First-principles data

LiFe3C in Pm-3m, #221; AM05 (remark: doubtful: it includes the strain energy of another functional's geometry); E_f: 0.1 eV atom⁻¹
YGaCO in P63mc; DFT (PBEsol); electron effective mass: 0.62 mₑ
Cd3CaO4 in Cmmm, #65, +1% biaxial strain in the (001) plane; MS-B86bl; calculated band-gap energy: 0.3 eV
TaNb2Ni2Al7 in Cm, #8, +3% uniaxial strain along [010], other dimensions held; r2SCAN meta-GGA; nearest-neighbor distance averaged over all atoms: 2.653 Å; minimum first-shell coordination distance d_min of Al: 2.604 Å; longest Al–X distance (X = first-shell neighbor): 3.051 Å